Within r2SCAN, aluminum at the iron position in FeCoNi2B4 in Pm, #6 (site fraction 1/4) is found to have a substitution energy of 0.99 eV.

Within AM05, Sb substituting for Nb in TaNbW2C4 in P3m1 (1 in 4) (remark: doubtful: it includes the strain energy of another functional's geometry) is found to have a substitution energy of 6.35 eV.

Within MACE-MPA-0 (machine-learned potential), aluminum at the molybdenum position in ordered W0.5Mo0.5S0.5Te1.5 in P3m1, #156 (site fraction 1/4) (remark: doubtful: it includes the strain energy of another functional's geometry) is found to have a substitution energy of 1.70 eV.

Within PBE+D3, sulfur at the phosphorus position in B3 AlP (site fraction 1/16) is found to have a substitution energy of 0.18 eV.

Gallium at the silicon position (next to 2 Ge and 2 Si) in ordered Si0.5Ge0.5 in I-4m2, #119 (site fraction 1/15) was studied in r2SCAN (remark: doubtful: it includes the strain energy of another functional's geometry), where its substitution energy equals 0.45 eV.

Si substituting for N (next to 1 Ge and 3 Zn) in ZnGeN2 in R3m (under -0.8% of biaxial strain in the (0001) plane (on the ordered crystal's own axes), 1 in 14) was studied in PBEsol, where its substitution energy equals 4.31 eV.

Within PBEsol, Mo substituting for Ti in TiNbC2 in R-3m (1 in 7) is found to have a substitution energy of 1.84 eV.

Within PET-MAD-S 1.6 (machine-learned potential), vanadium at the rhenium position in cubic ReO3 (site fraction 1/8) is found to have a substitution energy of -1.65 eV.

Nickel at the ruthenium position in LaRuSi in P4/nmm, #129 (site fraction 1/8) was studied in PET-OMat-S (machine-learned potential), where its substitution energy equals 0.46 eV.

Aluminum at the yttrium position (site 3 of 3) in Y3Sc4N7 in R3m, #160 (site fraction 1/9) was studied in PET-OMat-S (machine-learned potential), where its substitution energy equals 2.26 eV.

Within r2SCAN+SOC, antimony at the tellurium position in Ti2CTe2 in I4/mmm, #139 (site fraction 1/10) (remark: doubtful: it includes the strain energy of another functional's geometry) is found to have a substitution energy of 0.95 eV.

Within PBE, mercury at the antimony position in ScGeSbTe4 in R3m, #160 (site fraction 1/4) (remark: doubtful: it includes the strain energy of another functional's geometry) is found to have a substitution energy of -0.22 eV.